Simulation summary

Calculations on rhombohedral F$_6$FePb (R$\bar{3}$, No. 148) (in the unit cell of FeSnF$_6$) with DFT-r2SCAN yield an electronic density of states near the Fermi level (within about 0.2 eV) of 0.123 states/eV per atom, a spin polarisation of the electronic states near the Fermi level of -60.14 % and a highest spin moment of any atom of 4.038 Bohr magnetons. Calculations on tetragonal AlHfInSc (I4/mmm, No. 139) with DFT-HSE06 yield an elastic modulus C$_{33}$ of 141.8 GPa, an elastic modulus C$_{44}$ of 68.34 GPa, a Poisson's ratio (Voigt–Reuss–Hill average) of 0.283, a polycrystalline longitudinal sound velocity of 4.533 km/s, a transverse acoustic velocity v$_T$ in polycrystalline form of 2.495 km/s and a θ$_D$ from the mean sound velocity of 302.9 K. Calculations on Cd3MgS2Te2 (P3m1) (at 6 GPa) with MVS yield a computed band gap of 1.35 eV. Calculations on rhombohedral Pd$_2$SrZn (R$\bar{3}$m, No. 166) with DFT-r2SCAN yield a theoretical density of 7.003 g/cc, a mean distance to the closest neighbouring atom of 2.711 angstrom, a lattice parameter a of 4.403 angstrom, a c-axis lattice parameter of 15.50 angstrom and an average distance from the Zn site to its 6 nearest neighbors of 2.589 angstrom. With DFT-r2SCAN, we obtain for cubic FeIr$_7$ (Fm$\bar{3}$m, No. 225) (remark: not the ground state) a lattice parameter a of 7.664 angstrom, a theoretical density of 20.68 g/cc, a mean distance to the closest neighbouring atom of 2.710 angstrom, a shortest Ir–X distance (X in the first shell) of 2.710 angstrom and a longest Ir bond length in the first coordination shell of 2.710 angstrom. With r2SCANh, we obtain for Fr2NbSeCl5 (I4mm) (-3% uniaxial strain along [001]) a computed direct gap E$_g$,dir of 2.667 eV. With DFT-HSE06, we obtain for tetragonal Sn$_2$YZn (P4/nmm, No. 129) (+1% biaxial strain parallel to (001), zero out-of-plane strain) a computed band gap of 0.00 eV. With MACE-MPA-0 (machine-learned potential), we obtain for trigonal HgMg$_3$STe$_3$ (P3m1, No. 156) a bulk elastic modulus of 37 GPa. With SevenNet-0 (machine-learned potential), we obtain for tetragonal B$_2$La$_2$N$_2$NiRh (P$\bar{4}$m2, No. 115) a volume of 13.6 A^3/atom. Calculations on hexagonal BeSTe$_2$Zn$_2$ (P6$_3$mc, No. 186) (+1.5% (11$\bar{2}$0) biaxial strain) with DFT-HSE06 yield a computed direct gap E$_g$,dir of 1.310 eV, an E$_{strained}$ − E$_{unstrained}$ of 4.012 meV per atom and a half-trace of the in-plane stress tensor (compression negative) of 1.784 GPa. Calculations on triclinic Ag$_2$AlGaS$_3$Te (P1, No. 1) with DFT-PBEsol yield a bulk elastic modulus of 61 GPa. With DFT-PBEsol, we obtain for cubic C$_4$CrNb$_3$ (Pm$\bar{3}$m, No. 221) (-1% (001) biaxial strain) a magnetic moment per atom of 0.25 μB per atom. Calculations on rhombohedral B$_2$HfO$_6$Pb (R$\bar{3}$, No. 148) with DFT-PBEsol yield a θ$_D$ from the mean sound velocity of 380.9 K. With PET-MAD-S 1.6+D3(BJ) (machine-learned potential), we obtain for tetragonal CdFr$_2$H$_4$ (I4/mmm, No. 139) (+5.4% shear deformation between [001] and [110]) (remark: doubtful: it relaxed to a cell whose proportions differ from the given one's by over 8%) a lowest Γ-point phonon frequency excluding acoustic modes (imaginary reported as negative) of -62.43 cm-1. With SevenNet-0 (machine-learned potential), we obtain for cubic NiPdSnZr (F$\bar{4}$3m, No. 216) (remark: without LO-TO splitting) a highest Γ-point phonon frequency of 153 cm-1. Calculations on monoclinic C$_3$Ge$_2$Si$_4$Sn (Cm, No. 8) with DFT (LDA) (remark: doubtful: it includes the strain energy of another functional's geometry) yield an excess enthalpy over a mechanical mixture of Imm2 SnSi$_4$Ge$_5$ and Imm2 SnSi$_4$C$_5$ of 287.8 meV per atom.